Calculated properties

formula; system; functional; remark; maximum total electron ionization cross section σ_max [Å²]
gaseous AlCl3(NH3); name: amminetrichloroaluminium; binary-encounter-Bethe (BEB) theory on G0W0 levels//ωB97X-D3(BJ); this method missed its lab check; 16.1
gaseous Sn(tBu)(NMe2)2; name: (tert-butyl)bis(dimethylamido)tin; binary-encounter-Bethe (BEB) theory on Hartree-Fock orbitals with an ωB97M-V threshold; this method missed its lab check; 30.2